Simulation summary

compound	symmetry	system	method	remark	result	measured
TaWMo2	Cmm2	(010) surface, 6.8 Å film	EAM (force field)	-	surface energy 2.22 J/m2	-
antiferrodistortive strontium titanium trioxide	-	-	PBE	-	formation energy -3.12 eV/atom	SrTiO3 (Pm-3m): formation enthalpy -400.9 kcal/mol (298 K)
2H-WSSe	-	isolated sheet, layer count 3	rev-vdW-DF2	doubtful	ionization potential 3.78 eV	-
m-zirconium(IV) oxide	-	(010) slab, t_film = 10.4 Å	HSE06@PBE	-	calculated band gap 3.47 eV	bulk ZrO2 (monoclinic, P21/c): band gap 5.83 eV (direct)
MgPdO2	R-3m	(10-10) surface, 5.3 Å film	r²SCAN	-	work function 5.28 eV	-
Ta3WMo2	Amm2	neutral Ta-on-Mo antisite (14-fold site), 36-atom cell, from the pure elements	PBEsol	-	formation energy -0.03 eV	-
ZnAl3C3	R3m	neutral Zn vacancy, 28-atom cell	PBEsol	-	mean outward shift of the defect site's first shell of neighbours 0.116 Å; largest shift of a host atom 0.475 Å	-
orthorhombic PtSi	Pnma	-	PBE	-	density of states within about 0.4 eV of the Fermi level 0.248 states/eV per atom	-